Simulation summary

compound	space group	system	theory	result
La3Ni4Si4	Immm	-1% biaxial strain in the (001) plane	DFT-PBEsol	electronic DOS in a window of about ±0.4 eV centered on the Fermi energy 0.794 states/eV per atom; strain energy Es 1.791 meV atom⁻¹; mean in-plane normal stress in the tension-positive convention -1.480 GPa
Co4Hf4Si7	I4/mmm	-1% uniaxial strain along [001]	DFT-PBEsol	electronic DOS in a window of about ±0.4 eV centered on the Fermi energy 0.431 states/eV per atom; strain energy Es 1.533 meV atom⁻¹; stress along the uniaxial loading direction (positive for tension) -3.661 GPa